DFT results

When gaseous Al(vinyl)Cl2 (name: dichloro(vinyl)aluminium) is calculated with ωB97X-D3(BJ), the r(Al-C) (center to ligand) is 1.916 Å, the r(Al-Cl) (center to ligand) is 2.083 Å, the smallest C–Al–Cl bond angle is 120 degrees, the widest C–Al–Cl angle is 123 degrees and the Cl-Al-Cl bond angle is 118 degrees.

When the product complex of the gas-phase ligand exchange Ru(C2H5)Cp(CO)2 + AlH(CH3)2 → RuHCp(CO)2 + Al(C2H5)(CH3)2 (singlet) is calculated with ωB97X-D3(BJ), the aluminum–carbon distance for the bond that the reaction forms is 1.98 Å and the Al-C MBO (bond formed on reaction) is 0.99.

When the reactant complex of the gas-phase ligand exchange Ni(CH2CHCH2)2 + AlCl3 → Ni(CH2CHCH2)Cl + Al(CH2CHCH2)Cl2 (singlet) is calculated with ωB97X-D3(BJ), the aluminum–carbon distance for the bond that the reaction forms is 2.23 Å and the Al-C MBO (bond formed on reaction) is 0.51.

When the post-reactive complex for Ga(C2H5)3 + AlH3 → GaH(C2H5)2 + AlH2(C2H5) (ligand exchange, gas phase) (singlet) is calculated with ωB97X-D3(BJ), the aluminum–carbon distance for the bond that the reaction forms is 1.95 Å and the Al-C MBO (bond formed on reaction) is 1.05.